Crystal, Case, Method, Remark, s-projected atomic spin population (PAW sphere) [electrons], p-projected spin density integrated over the atomic PAW sphere [electrons], l = 2 spin population in the atom's PAW augmentation sphere [electrons]
amorphous InGaZnO4 quenched at 3 K/ps, "Zn atom (neighbours O at 1.94, 1.98 and 2.02 Å; nearest metal Ga at 2.84 Å; 2.06 Å from the defect) at an O vacancy holding one H (charge 0; as H on metal; the missing O was bonded to 1 In, 1 Ga and 2 Zn; nearest metals Ga at 1.8 Å, Zn at 2.1 Å, In at 2.4 Å, Zn at 2.5 Å and Ga at 3.5 Å)", r2SCAN meta-GGA, a learned potential made the glass; it may ionize in a larger cell; this form is never the stable one in HSE06, 0.047, 0.049, 0.009